DFT results

Si(111) with singly terminated top-layer atoms (2.6 per nm² carrying Br instead of H, any others keeping H), recoil ejection of Br from the surface, outermost Br atom with 1 Br-Si bond to the surface, 4.817 eV recoil along the outward surface normal, 1.15 nm² cell, 0 K, single trajectory; r2SCAN molecular dynamics; ΔPE at 16.19 fs: 0.81 eV; ΔPE at 33.79 fs: 1.79 eV; ΔPE at 55.79 fs: 2.79 eV; ΔPE at 82.19 fs: 3.63 eV; ΔPE at 117.39 fs: 3.93 eV
bare Pt(111), one impact of a neutral 4 eV Xe atom, incident at 45° from the normal, on a line that passes 0.44 Å from Pt at the top and 1.89 Å from Pt at the top, slab at 0 K, depths below the host's highest atom, negative above it; r2SCAN molecular dynamics (remark: one trajectory, not a mean); ΔPE at 167.4 fs: 1.42 eV; ΔPE at 173.4 fs: 1.38 eV; ΔPE at 245.4 fs: 0.90 eV; ΔPE at 281.4 fs: 0.86 eV; ΔPE at 317.4 fs: 0.69 eV; ΔPE at 389.4 fs: 0.42 eV